Computed values

* (0001)-oriented α-Al2O3 with a hydroxylated surface (15.3 bridging OH sites/nm²), ordered monolayer of the silanetriol C12H12O3Si (O-H* + R-Si(OH)3 → O-Si(OH)2R* + H2O, R = biphenyl-4-yl): BEEF-vdW on rev-vdW-DF2 geometries (remark: this kind of calculation missed its lab check; the silanes aren't cross-linked) preferred areal density based on per-molecule energy (3.41 versus 5.11) 3.41 molecules/nm²
* bare Cu2O(111), ordered monolayer of the carboxylic acid C9H18O2 (R-COOH → RCOO* + H*, R = octyl, H* on a surface anion): r2SCAN+rVV10 on rev-vdW-DF2 geometries (remark: this kind of calculation missed its lab check; a non-stoichiometric surface may be more stable; at one density or more, not every molecule is bonded to the surface; at one density or more, protons moved, so the layer isn't quite the equation's product; at one density or more, includes a rearrangement of the surface) preferred areal density based on per-molecule energy (3.23 versus 4.84) 3.23 molecules/nm²
* unmodified copper (100), ordered monolayer of the carboxylic acid C19H38O2 (R-COOH → RCOO* + ½ H2, R = octadecyl): optB88-vdW on rev-vdW-DF2 geometries (remark: this kind of calculation missed its lab check) optimal packing density among 3.94, 4.51 and 5.26 (lowest energy per molecule) 5.26 molecules/nm²
* (-111) face of bare monoclinic ZrO2, ordered monolayer of the carboxylic acid C3H6O2 (R-COOH → RCOO* + H*, R = ethyl, H* on a surface anion): BEEF-vdW on rev-vdW-DF2 geometries (remark: this kind of calculation missed its lab check) preferred areal density based on per-molecule energy (2.25 versus 4.51) 2.25 molecules/nm²
* pristine anatase TiO2(101), ordered monolayer of the sulfonic acid C4H10O3S (R-SO3H → RSO3* + H*, R = butyl, H* on a surface anion): BEEF-vdW on rev-vdW-DF2 geometries (remark: this kind of calculation missed its lab check) optimal packing density among 2.58, 3.45 and 5.17 (lowest energy per molecule) 3.45 molecules/nm²
* bare Ru(0001), ordered monolayer of the carboxylic acid C12H24O3 (R-COOH → RCOO* + ½ H2, R = 11-hydroxyundecyl): r2SCAN+rVV10 on rev-vdW-DF2 geometries (remark: this kind of calculation missed its lab check) optimal packing density among 3.97, 4.54 and 5.29 (lowest energy per molecule) 4.54 molecules/nm²
* unmodified tungsten (110), ordered monolayer of the thiol C2H6S (R-SH → RS* + ½ H2, R = ethyl): r2SCAN+rVV10 on rev-vdW-DF2 geometries (remark: this kind of calculation missed its lab check) optimal packing density among 3.54, 4.04 and 4.72 (lowest energy per molecule) 3.54 molecules/nm²
* unmodified molybdenum (110), ordered monolayer of the thiol C12H23F3S (R-SH → RS* + ½ H2, R = 12,12,12-trifluorododecyl): rev-vdW-DF2 (remark: this kind of calculation missed its lab check) optimal packing density among 3.58, 4.09 and 4.77 (lowest energy per molecule) 3.58 molecules/nm²
* (001) face of bare monoclinic HfO2, ordered monolayer of the carboxylic acid C9H18O2 (R-COOH → RCOO* + H*, R = octyl, H* on a surface anion): optB88-vdW on rev-vdW-DF2 geometries (remark: this kind of calculation missed its lab check; at one density or more, includes a rearrangement of the surface) preferred areal density based on per-molecule energy (2.53 versus 3.79) 2.53 molecules/nm²
* bare Co(0001), ordered monolayer of the thiol C2H6S (R-SH → RS* + ½ H2, R = ethyl): r2SCAN+rVV10 on rev-vdW-DF2 geometries (remark: this kind of calculation missed its lab check) optimal packing density among 3.81, 4.76 and 5.44 (lowest energy per molecule) 3.81 molecules/nm²
* unmodified gold (111), ordered monolayer of the alkyne C10H18 (R-C≡CH → RCC* + ½ H2, R = octyl): optB88-vdW on rev-vdW-DF2 geometries (remark: this kind of calculation missed its lab check; without the herringbone reconstruction) optimal packing density among 3.92, 4.58 and 5.49 (lowest energy per molecule) 4.58 molecules/nm²
* bare Ag(111), ordered monolayer of the carboxylic acid C19H38O2 (R-COOH → RCOO* + ½ H2, R = octadecyl): BEEF-vdW on rev-vdW-DF2 geometries (remark: this kind of calculation missed its lab check) optimal packing density among 3.97, 4.63 and 5.56 (lowest energy per molecule) 4.63 molecules/nm²
* bare rutile SnO2(110), ordered monolayer of the thiol C8H18S (R-SH → RS* + H*, R = octyl, H* on a surface anion): r2SCAN+rVV10 on rev-vdW-DF2 geometries (remark: this kind of calculation missed its lab check; sensitive to the slab's thickness; at one density or more, the slab's gap closes, so charge may pass between its sides) optimal packing density among 2.33, 3.11 and 4.66 (lowest energy per molecule) 2.33 molecules/nm²
* bare TiN(100), ordered monolayer of the phosphonic acid C10H6F17O3P (R-PO(OH)2 → RPO3H* + ½ H2, R = 1H,1H,2H,2H-perfluorodecyl): r2SCAN+rVV10 on rev-vdW-DF2 geometries (remark: this kind of calculation missed its lab check) optimal packing density among 2.8, 3.2 and 3.74 (lowest energy per molecule) 3.20 molecules/nm²
* α-cristobalite SiO2(101) (4.9 single silanols/nm²), ordered monolayer of the silanetriol C12H12O3Si (O-H* + R-Si(OH)3 → O-Si(OH)2R* + H2O, R = biphenyl-4-yl): optB88-vdW on rev-vdW-DF2 geometries (remark: this kind of calculation missed its lab check; the silanes aren't cross-linked; at one density or more, includes a rearrangement of the surface) preferred areal density based on per-molecule energy (2.45 versus 4.9) 2.45 molecules/nm²
* bare wurtzite ZnO(10-10), ordered monolayer of the thiol C10H5F17S (R-SH → RS* + H*, R = 1H,1H,2H,2H-perfluorodecyl, H* on a surface anion): optB88-vdW on rev-vdW-DF2 geometries (remark: this kind of calculation missed its lab check) optimal packing density among 1.99, 2.39 and 2.98 (lowest energy per molecule) 2.39 molecules/nm²